Simulation summary

According to r²SCAN+DMFT on the frontier bands at 600 K, V2ZnO4 [#88] (bands: r2scan, kelvin: 600) has an instantaneous local moment along one axis by DMFT on the frontier bands of 1.99 μB.
According to r²SCAN+rVV10, Au3Ag5Te4 [#80] has a density of 9.63 g/cm³, an energy above competing phases of 30 meV/atom and a cohesive energy of 3.16 eV/atom.